[r2SCAN+rVV10] HfGeN2 [R3m]: formation energy = -0.76 eV/atom
[DFT-r2SCAN] Sn₃Tl₄Rh₈Mg₃ [R3̄m]: density = 10.64 g/cm³, energy above competing phases = 86 meV/atom, cohesive energy = 4.08 eV/atom, states at Fermi level = 0.47 per eV per atom
[effective-mass theory with HSE06 parameters and dopant level] Ge-doped GaAs (1×10¹³ cm⁻³) under +0.45% strain (remark: the next with an even envelope): splitting to the next level = 19.2 meV
[DFT-r2SCAN] VZrP [Pnma], (101) facet: surface energy = 2.21 J/m2
[DFT-HSE06] Cu₃SBr [Fmm2]: calculated least direct gap = 1.72 eV
[r2SCAN+rVV10] Ag2HgO2 [I4/mmm]: formation energy = -0.17 eV/atom
[DFT (LDA)] Ac₈As₈O₂₅ [P1]: formation energy = -2.73 eV/atom
[VASP (PBE, rigid bands)] H/Ge₁Si₁/Br stack compressed by 1.5% at a 2D hole density ps = 2×10¹³ cm⁻²: Stark shift of the gap = 41 meV
[DFT-r2SCAN] SrAs4 [P41212]: formation energy = -0.50 eV/atom
[r2SCAN+rVV10] ZrTl₂Br₆ [P4/mnc]: density = 5.72 g/cm³, energy above competing phases = -56 meV/atom, cohesive energy = 3.53 eV/atom
[r2SCAN+rVV10] Cu₂BaSeS [Pnma]: formation energy = -1.11 eV/atom
[DFT-r2SCAN] Sc₂KF₇ [Cmmm]: hole self-trapping energy = 1.99 eV, depth of the self-trapped hole's level = 4.69 eV